Computed values

| compound | space group | theory | result |
|---|---|---|---|
| GaAl3N4 | P-43m | DFT-PBEsol | shear modulus (Hill average) 115.7 GPa; Young's modulus (Hill average) 290.7 GPa; elastic constant C11 284.3 GPa; elastic constant C12 155.9 GPa; elastic constant C44 171.6 GPa |
| Pt2Ir2SiGe3 | Pm | MACE-MPA-0 (machine-learned potential) | shear modulus (Hill average) 67.64 GPa; Young's modulus (Hill average) 180.3 GPa |